We ran ωB97M-V//ωB97X-D3(BJ) on the gas-phase ligand exchange TaH3(CH3O)2 + BH3 → TaH4(CH3O) + BH2OCH3 (remark: not checked against measurements) and found that its ΔH of reaction at 298 K is 52.4 kJ mol⁻¹, its ΔG_rxn (100 °C, 1 bar) is 46.2 kJ mol⁻¹, its ΔG_rxn (200 °C, 1 bar) is 43.6 kJ mol⁻¹, its ΔG_rxn (300 °C, 1 bar) is 40.8 kJ mol⁻¹ and its ΔG_rxn (400 °C, 1 bar) is 37.9 kJ mol⁻¹.

We ran PW6B95-D3(BJ)//ωB97X-D3(BJ) on the gas-phase ligand exchange Ru(CH3)Cp(CO)2 + Zn(C2H5)2 → Ru(C2H5)Cp(CO)2 + Zn(C2H5)(CH3) (remark: not checked against measurements) and found that its ΔH of reaction at 298 K is -16.2 kJ mol⁻¹.